1. Sr-Ca-Ag-Bi compound SrCaAg2Bi2 [P3m1, trigonal]: r²SCAN+rVV10 C11 100 GPa, C12 47.3 GPa, C13 25.9 GPa, C33 52.7 GPa, C44 30.3 GPa, C14 2.6 GPa
2. CrRuO4 (chromium ruthenium oxide) [I4_1md, tetragonal]: r²SCAN+U C11 465 GPa, C12 27.6 GPa, C13 163 GPa, C33 379 GPa, C44 118 GPa, C66 21.7 GPa
3. Mo3PdN (molybdenum palladium nitride) [Cmmm, orthorhombic]: DFT-r2SCAN C44 126 GPa, C55 127 GPa, C66 103 GPa
4. Hf5Si3N [P63/mcm]: DFT-r2SCAN C11 356 GPa, C12 102 GPa, C13 79.6 GPa, C33 325 GPa, C44 111 GPa